First-principles data

Task: estimate the r2SCAN+rVV10 result for a 6-atom Mo cluster on bare MgO(100) (lowest heaped or upright form).
Answer: shortest Mo-Mo distance within the cluster 2.19 Å, shortest distance to a surface O atom 2.11 Å, net Bader charge on the cluster -0.12 e, net Hirshfeld spin moment on the cluster 0.0 μB and adhesion energy against the free cluster frozen in this shape (positive if bound) 4.01 eV

Q: What does rev-vdW-DF2//r2SCAN+rVV10 give for the reaction Ga* + 3 F* + pyridine(g) → Ga vacancy + GaF3(py)(g) (py = pyridine) at a top Ga atom (originally bonded to 3 F and 2 O) on F-terminated β-Ga<sub>2</sub>O<sub>3</sub>(010) (11.6 F/nm²) (A = 1.37 nm² per surface cell) (remark: not checked against measurements; the surface is metastable, as it has a lower form)?
A: The overall reaction energy per atom removed is 2.31 eV.

Task: estimate the HSE result for an O atom (bonded to 2 Si at 1.61 to 1.70 Å with an angle of 129°; 1.6 Å from the defect's centre; 0.2 Å into the Si from the Si/SiO2 interface at the channel's lower face) at a Si dangling bond (backed by two Si and one O) (charge +1; 0.9 Å into the Si from the Si/SiO2 interface at the channel's lower face) in a stack of HfO2/nitrided SiO2 on Si(001) (remark: one small model of the interface).
Answer: intrinsic-atomic-orbital (IAO) charge of O (ground state) -0.84 e

Task: estimate the optB88-vdW//r2SCAN+rVV10 result for the reaction O-H* + AlMe2(OiPr) → O-AlMe2* + iPrOH (AlMe2(OiPr) = isopropoxodimethylaluminium) at a full inhibitor layer of acetic acid (bound by AcOH + OH* → C2H3O2* + H2O; 3.4 per nm²) on amorphous SiO<sub>2</sub> film surface with an areal OH density of 4.1/nm² (slab cell with a surface area of 1.45 nm²) (remark: not checked against measurements; one patch of a glass that a learned potential made; the slab has a lower form).
Answer: transition-state energy (relative to the separated reactants) -0.65 eV, activation barrier (from the adsorbed state) 0.88 eV, reaction energy (from the separated reactants to the adsorbed products) -1.27 eV and reaction energy (from the separated reactants to the separated products) -0.73 eV

Task: estimate the PBEsol on rescaled r2SCAN geometries result for a freestanding [110]-oriented nanowire, 0.86 nm in diameter, of rhodium monosilicide [#198] (30 atoms per unit cell, composition Rh<sub>15</sub>Si<sub>15</sub>) (remark: functionals differ widely on its moments).
Answer: largest atomic magnetic moment 0.00 μB

Q: What does RPBE give for N-decorated Σ11 (113)[1-10] STGB of FCC Rh (1.19 at/nm² of solute) (remark: the same calculation in r2SCAN missed its lab check)?
A: The segregation energy from its most stable site in bulk Rh (negative if bound) (most stable site) is -0.42 eV.

Q: What does r2SCAN+rVV10 give for a slab model of the orthorhombic Pca21 Hf<sub>0.5</sub>Zr<sub>0.5</sub>O<sub>2</sub> (010) surface (free-standing, 6 cation layers) (polar axis: c, ordering: alternate Hf and Zr planes, adsorbates: none) (remark: not checked against measurements; the k-mesh can miss a band edge)?
A: The electron affinity (from the bulk band edge, mean of both faces) is 3.15 eV.

Q: What does PW6B95-D3(BJ)//ωB97X-D3(BJ) give for the gas-phase abstraction Ir(acac)(CO)2 + Cl → Ir(CH3C(O)CHC(CH2)O)(CO)2 + HCl (acac: acetylacetonate) (remark: the same calculation in ωB97M-V missed its lab check on activation energies)?
A: The activation enthalpy at 298 K (from separated reactants, doublet path) is -21.9 kJ/mol.

Q: What does r2SCAN+rVV10//rev-vdW-DF2 give for the reaction HF* → F* + H* on Si-terminated tetragonal MoSi2(112) (remark: the same calculation in rev-vdW-DF2 missed its lab check; the surface itself rearranges)?
A: The activation barrier from the adsorbed reactant is 0.33 eV and the energy of the transition state relative to the gas-phase reactant is 0.03 eV.

Task: estimate the LAK ΔSCF on r2SCAN geometries result for an O atom (neighbours Zn at 1.93 Å (which has 4 O), In at 2.08 Å (5 O), In at 2.17 Å (6 O); 3.85 Å from the defect) at an O vacancy holding two H (charge 0; as two H on metals; the missing O was bonded to 3 In and 1 Zn; nearest metals In at 2.1 Å, Zn at 2.3 Å, In at 2.5 Å, In at 2.6 Å and Zn at 3.4 Å) in non-crystalline In–Ga–Zn oxide with [In]:[Ga]:[Zn] = 1:1:2 (remark: not checked against measurements; a learned potential made the glass; includes a lasting rearrangement of the glass).
Answer: core-level O 1s binding-energy shift (relative to its element's mean in the defect-free film) -0.82 eV

Task: estimate the r2SCAN with spin–orbit coupling + Boltzmann transport with a constant mean free path result for intermetallic IrIn<sub>3</sub> [#62] (DFT-r2SCAN optimised structure, c<sub>0</sub> < a<sub>0</sub> < b<sub>0</sub>) (remark: the same calculation in r2SCAN missed its lab check).
Answer: ordinary weak-field Hall coefficient at 295 K (negative if electron-like) (field along a) 0.357 ×10⁻¹⁰ m³/C, ordinary weak-field Hall coefficient at 295 K (negative if electron-like) (field along b) 2.40 ×10⁻¹⁰ m³/C, ordinary weak-field Hall coefficient at 295 K (negative if electron-like) (field along c) 3.98 ×10⁻¹⁰ m³/C and ordinary weak-field Hall coefficient at 295 K (negative if electron-like) (averaged over directions) 2.24 ×10⁻¹⁰ m³/C

Task: estimate the HSE06 on r2SCAN geometries result for a Ga atom (bonded to 4 O at 1.82 to 1.93 Å) in non-crystalline Ga-Zn oxide of metal composition Ga:Zn = 1:1 (melt-quench model no. 1, without defects) (remark: such values missed their lab check; a learned potential made the glass).
Answer: quadrupole coupling C_Q of ⁷¹Ga -24.1 MHz